Computed values

When a defect pair of Ge replacing Si and a vacancy on the N sublattice in beta-Si3N4 (charge -2, spin 1/2, on the N site with 3 Si at a mean 1.74 Å, about Cs symmetry, nucleus: Ge with 3 N at 2.01 to 2.15 Å and 2 Si at 2.43 Å, part of the defect and with the most spin) is calculated with r2SCAN on HSE06 geometries (remark: the isotropic part lacks core polarization), the isotropic ⁷³Ge hyperfine coupling a is -503 MHz and the axial ⁷³Ge hyperfine coupling b (A∥ = a + 2b) is -10.4 MHz.
We ran r2SCAN ΔSCF on HSE06 geometries on a Zn atom (bonded to 4 O at 1.93 to 2.16 Å; 2.2 Å from the defect's centre; 6.8 Å into the amorphous InGaZnO4 from the interface) at an O vacancy (charge 0; 6.5 Å into the amorphous InGaZnO4 from the interface) in a stack of amorphous HfO2 film on amorphous InGaZnO4 (remark: atoms' shifts narrowly missed their lab check; one small model of the interface) and found that its core-level Zn 2p binding-energy shift (relative to the same atom without the defect) is 0.41 eV.